First-principles data

r2SCAN predicts that hexagonal ScIr3B2 in P6/mmm, No. 191 has a cell parameter a of 5.416 angstrom, a c-axis length of 3.040 angstrom, a density ρ of 13.83 g/cc, a mean NN distance of 2.324 angstrom and an average distance between Ir and its 4 nearest neighbours of 2.181 angstrom. r2SCAN gives orthorhombic HfZr4 in Immm, No. 71 (-2% (010) biaxial strain) a cell parameter a of 3.071 angstrom, a unit-cell parameter b of 5.143 angstrom, a c-axis length of 14.12 angstrom, a density ρ of 8.092 g/cc, a mean NN distance of 2.929 angstrom and a shortest Zr–neighbor distance in the first coordination shell of 2.841 angstrom. r2SCAN predicts that CsAcF4 in P4/mmm (+3% uniaxial strain along [001]) has a cell parameter a of 4.229 angstrom, a c-axis length of 7.208 angstrom, a density ρ of 5.616 g/cc, a mean NN distance of 2.619 angstrom, a shortest F–neighbor distance in the first coordination shell of 2.531 angstrom and a longest F bond length in the first coordination shell of 3.060 angstrom. r2SCAN predicts that tetragonal Ti5Ru3 in P4/mmm, No. 123 has a cell parameter a of 3.071 angstrom, a c-axis length of 12.67 angstrom, a density ρ of 7.536 g/cc and a mean NN distance of 2.643 angstrom. As measured, unstrained ZnS (12R, R3m) has a = 3.82, c = 37.44 Å (hexagonal axes). As measured, unstrained ZnS (β, hexagonal 6mm, P63mc) has a density of 4.1 g/cm³ (single crystal). HSE06 gives rhombohedral ZnS (zinc sulphide) in R3m, No. 160 (+1.5% (0001) biaxial strain) a cell parameter a of 3.893 angstrom, a c-axis length of 37.29 angstrom, a density ρ of 3.968 g/cc, a mean NN distance of 2.356 angstrom, a shortest S–neighbor distance in the first coordination shell of 2.354 angstrom and a longest S bond length in the first coordination shell of 2.371 angstrom. r2SCAN gives trigonal Mg2CdO3 in P-3m1, No. 164 (under 6 GPa pressure) a cell parameter a of 3.041 angstrom, a c-axis length of 7.632 angstrom, a density ρ of 5.680 g/cc, a mean NN distance of 2.130 angstrom, a shortest Mg–neighbor distance in the first coordination shell of 2.088 angstrom and a longest Mg bond length in the first coordination shell of 2.117 angstrom. r2SCAN predicts that Sr2ZnO3 in Pnma (+2% biaxial strain in the (100) plane) has a cell parameter a of 7.104 angstrom, a unit-cell parameter b of 3.555 angstrom, a c-axis length of 14.20 angstrom, a density ρ of 5.347 g/cc, a mean NN distance of 2.168 angstrom and a shortest O–neighbor distance in the first coordination shell of 1.953 angstrom. PBEsol predicts that orthorhombic Sr2P in Pnnm, No. 58 has a cell parameter a of 7.153 angstrom, a unit-cell parameter b of 7.169 angstrom, a c-axis length of 4.408 angstrom, a density ρ of 3.030 g/cc and a mean NN distance of 3.003 angstrom. r2SCAN gives hexagonal NaLuO2 in P63/mmc, No. 194 (under 2 GPa pressure) a cell parameter a of 3.290 angstrom, a c-axis length of 11.07 angstrom, a density ρ of 7.363 g/cc, a mean NN distance of 2.291 angstrom, a shortest Lu–neighbor distance in the first coordination shell of 2.226 angstrom and a longest Lu bond length in the first coordination shell of 2.226 angstrom. Measurements on Pd2In3 (P-3m1) find a = 4.535, c = 5.512 Å (D5_13). r2SCAN gives Pd2In3 in P-3m1 (remark: doubtful: the k-mesh, or the interpolation on it, may be too coarse) a cell parameter a of 4.548 angstrom and a c-axis length of 5.574 angstrom. When BaMoO4 (I41/a) is measured, a = 5.57, c = 12.79 Å (H0_4 type) and the density is 4.975 g/cm³ (298 K). r2SCAN gives scheelite-type barium molybdate in I41/a, No. 88 a cell parameter a of 5.616 angstrom, a c-axis length of 12.76 angstrom, a density ρ of 4.908 g/cc, a mean NN distance of 1.935 angstrom, a shortest Ba–neighbor distance in the first coordination shell of 2.750 angstrom and a longest Ba bond length in the first coordination shell of 2.788 angstrom. Experimentally, YPdSb (F-43m) has a = 6.497 Å (MgAgAs type (half-Heusler)). r2SCAN gives half-Heusler YPdSb a cell parameter a of 6.577 angstrom, a density ρ of 7.402 g/cc and a mean NN distance of 2.848 angstrom. Experiment gives MgTe (wurtzite, P63mc) a density of 3.85 g/cm³. r2SCAN gives cubic MgTe (magnesium telluride) in Fm-3m, No. 225 a cell parameter a of 5.944 angstrom, a density ρ of 4.804 g/cc, a mean NN distance of 2.972 angstrom and an average distance between Mg and its 6 nearest neighbours of 2.972 angstrom. r2SCAN gives trigonal CoNiW2P4 in P-3m1, No. 164 a cell parameter a of 3.310 angstrom, a c-axis length of 11.15 angstrom, a density ρ of 9.558 g/cc and a mean NN distance of 2.318 angstrom. r2SCAN predicts that Sc2B3N5 in I-4m2 (at 2 GPa) has a cell parameter a of 2.817 angstrom, a c-axis length of 21.75 angstrom, a density ρ of 3.700 g/cc, a mean NN distance of 1.750 angstrom and an average nearest-neighbor distance at the 4-coordinate Sc site of 2.012 angstrom. r2SCAN predicts that Ru2CuAl3 in P4/mmm has a cell parameter a of 3.036 angstrom, a c-axis length of 8.592 angstrom, a density ρ of 7.269 g/cc and a mean NN distance of 2.545 angstrom.